Task: estimate the MACE-MPA-0 (machine-learned potential) result for a (11-20) slab of SrAlSiH in P3m1, trigonal (8.4 Å slab).
Answer: surface energy 0.93 J/m2

Q: What does HSE give for a neutral Cd antisite on the Sn site (Cd_Sn) in PbCdSnS3 in P3m1, trigonal (periodic cell with 24 atoms)?
A: The mean outward shift of the defect site's first shell of neighbours is -0.086 Å and the largest shift of a host atom is 0.088 Å.

Task: estimate the r²SCAN+rVV10 result for Bi at the S position (Bi_S) (site 7 of 7) in W3SnS7Se in P3m1, trigonal (1 in every 21 substituted).
Answer: substitution energy 2.93 eV

Q: What does r²SCAN give for HfTa3Mn2Au18 in I4mm?
A: The density is 17.10 g/cm³, the mean distance to the nearest neighbour is 2.899 Å, the lattice constant a is 5.865 Å, the lattice constant c is 24.71 Å, the mean distance from Hf to its 12 nearest neighbours is 2.934 Å and the mean distance from Ta to its 12 nearest neighbours is 2.922 Å.